Simulation summary

beta-SbO2 [C2/c], (001) surface, 11.7 Å film / DFT (r2SCAN) / E_vac − E_F: 6.6 eV
MgLa6In [Cm, monoclinic], (010) slab, 3.8 Å thick layer / DFT (PBE) / E_vac − E_F: 2.9 eV
Sc2Pb [P63/mmc, hexagonal], (10-10) slab, 8.9 Å thick layer / DFT (LDA) / E_vac − E_F: 3.8 eV
bcc Ta, (110) slab, 9.3 Å thick layer / DFT (PBEsol) / E_vac − E_F: 4.9 eV; vs expt.: work function = 4.8 eV (bcc, single crystal, (110) face, thermionic emission)
ScVSi4 [F222, orthorhombic], (110) slab, 8.4 Å thick layer / DFT (PBE) / E_vac − E_F: 3.8 eV
Mg3Au, (0001)-cut slab, ≈13 Å thick, Mg → Hg substitution at the outermost Mg sites / DFT (PBE) / E_vac − E_F: 4.2 eV
LaTe3, P_Te center (5-fold site) in a sheet, 1 out of 24 / WC (remark: doubtful) / E_vac − E_F: 5.3 eV
PtZnSn2 [P-3m1, trigonal], (10-10) slab, 11.4 Å thick layer / DFT (PBE) / E_vac − E_F: 4.3 eV
NiAs-type CrTe, (10-10) slab, 3.5 Å thick layer / DFT (LDA) / E_vac − E_F: 4.7 eV
TiNiGeV [Pmn21, orthorhombic], (100) slab, 8.4 Å thick layer / DFT (PBEsol) (remark: doubtful) / E_vac − E_F: 4.5 eV
WMo, (001) film, about 10 Å thick ({211} on the underlying cubic axes), with Nb for the outermost W / DFT (PBEsol) / E_vac − E_F: 3.7 eV
beta-MnB, (001) slab, 4.1 Å thick layer / DFT (LDA) (remark: doubtful) / E_vac − E_F: 5.2 eV
FeB [Cmcm, orthorhombic], (001) slab, 7.4 Å thick layer / DFT (PBEsol) / E_vac − E_F: 5.1 eV; vs expt.: FeB (Pnma): work function = 3.6 eV
SnO, neutral V_Sn center in a sheet, simulation box of 36 atoms / hybrid DFT (HSE06) (remark: doubtful: this k-mesh is coarse for a metal) / E_vac − E_F: 5.6 eV
TaTe2 [R-3m, rhombohedral], 2D sheet, layer count 1 / PBE+D3(BJ) / E_vac − E_F: 4.4 eV
NiZnS4 [P21/c, monoclinic], (010) slab, 8.6 Å thick layer / DFT (PBEsol) / E_vac − E_F: 4.9 eV